Computed values

With r2SCAN+rVV10, we obtain for Ca-Sn co-doped wurtzite GaN with 12.5% Ca and 12.5% Sn on the cation sites (stress-free, one quasi-random Ga36Ca6Sn6N48 cell) (remark: not checked against measurements) a lattice parameter a of 3.295 Å and a lattice constant c of 5.298 Å.

With optB88-vdW//r2SCAN+rVV10, we obtain for the reaction O-H* + MoCl5 → O-MoCl4* + HCl on α-cristobalite SiO₂(101) with 4.9 Q³ silanols per nm² (1.63 nm² cell) (remark: r2SCAN+rVV10 missed its lab check on barriers; a higher saddle may lie on the way; includes a surface proton's move) a transition-state energy relative to the adsorbed state of 0.04 eV.

With r2SCAN on r2SCAN+rVV10 geometries, we obtain for an O atom (bonded to C, and to Zr of the surface) of intact adsorbed Mo(CO)6 on OH-terminated m-ZrO₂(-111) (4.5 bridging OH nm⁻²) (coverage 0.75 per nm²) an O Bader charge (ground state) of -1.19 e, a q_Bader(O) with the core hole (hole charge included) of -0.73 e and a number of electrons gained by the adsorbate on core-hole formation from Bader analysis, which overestimates the charge transfer of 0.07.

Calculations on an isolated pair of neutral Cr and Ir atoms (lowest electronic state found, relative to the separate atoms) with scalar-relativistic MP2 (remark: not checked against measurements; lacks spin-orbit coupling, which matters here; less sure, as one determinant describes the pair poorly) yield an interaction energy at a separation of 2 Å of -1.346 eV.

With DD-RSH-CAM, we obtain for the Br_O defect in monoclinic gallium oxide (on the 4i site with 3 Ga neighbours at a mean 1.91 Å) (remark: the carriers may be the host's own; a charge may not be stable; the host's gap may be too wide; this method missed its lab check) a charge-state transition level (1+/2+) referenced to the VBM of 0.83 eV and a charge-state transition level (1+/2+) under the CBM of 4.91 eV.

Calculations on a Zn atom (bonded to 5 O at 1.96 to 2.07 Å) in a-In-Zn-O (cation ratio In:Zn = 2:1) (defect-free, quenched sample 2) with HSE06 on r2SCAN geometries (remark: such values missed their lab check; a learned potential made the glass) yield a C_Q(⁶⁷Zn) of -11.2 MHz.

Calculations on gaseous ZrCl3(NEt2)⁺ (doublet, cation of: trichloro(diethylamido)zirconium) with ωB97X-D3(BJ) yield a Hirshfeld partial charge on zirconium of 0.71 e, a net charge on each Cl atom from Hirshfeld population analysis of -0.09 e, a Hirshfeld charge on the NEt2 ligand of 0.56 e, a Hirshfeld spin population on the Zr atom of 0.04, a Hirshfeld spin density on each chlorine atom of 0.01 and a diethylamido ligand spin population (Hirshfeld) of 0.94.

Calculations on an O atom (bonded to 2 In and 2 Ga at 1.90 to 2.39 Å) in reduced-density amorphous InGaZnO₄ (ρ = 5.53 g cm⁻³) (defect-free, quenched sample 8) with r2SCAN meta-GGA (remark: such values missed their lab check; a learned potential made the glass) yield a ¹⁷O quadrupole coupling constant (C_Q) of 1.69 MHz and an EFG asymmetry parameter η of 0.57.

Calculations on a pair of neutral Mg and Ru atoms in vacuum (lowest electronic state found, relative to the separate atoms) with scalar-relativistic LDA (remark: not checked against measurements) yield an interaction energy at a separation of 1.1 Å of 55.17 eV, an interaction energy at a separation of 1.2 Å of 34.67 eV, an interaction energy at a separation of 1.3 Å of 22.03 eV, an interaction energy at a separation of 1.4 Å of 14.17 eV, an interaction energy at a separation of 1.5 Å of 8.717 eV and an interaction energy at a separation of 1.6 Å of 5.181 eV.

With ωB97M-V//ωB97X-D3(BJ), we obtain for the gas-phase dissociation tBu-dad⁻ → (CH3)3CNCHCNC(CH3)3⁻ + H (parent molecule: 1,4-di-tert-butyl-1,4-diazabutadiene) (remark: not checked against measurements) a 0 K dissociation energy of 3.05 eV.

With r2SCAN+rVV10, we obtain for a GaN(10-10) slab with 1.0 HCl per nm² adsorbed on its originally bare surface (0.99 nm² cell) a ΔV_vac relative to the unmodified surface, referenced to the bulk-like potential in the slab interior of 0.45 eV.

Calculations on the reaction Al(OCH3)* + F* + Si(CH3)3(OCH3)(g) → Al(OCH3)2* + SiF(CH3)3(g) at a top Al atom (originally bonded to 3 O and 3 F) on fluorine-passivated α-Al₂O₃(0001) with 15.3 fluorine atoms per nm² (1.37 nm² cell) with r2SCAN+rVV10 (remark: not checked against measurements; a state may be metastable) yield a reaction energy of the ligand's uptake of -0.24 eV.